With r²SCAN, we obtain for Ti$_2$PSe$_2$(0001) in #166 (remark: on (0001), next to Se) a r2SCAN activation energy for H$_2$ dissociation from the gas phase of 2.157 eV, a r2SCAN energy of H$_2$ fragments coadsorbed on neighboring sites of 1.94 eV and a DFT-r2SCAN transition-state energy for bond cleavage in H$_2$ of 2.16 eV.